First-principles data

Compound & Space group & Case & Theory & Surface energy [J/m²] \\
\hline
InBAsP(100) surface & Pmn2_1 & film thickness 5.5 Å & PET-MAD-S 1.6 (machine-learned potential) & 0.76 \\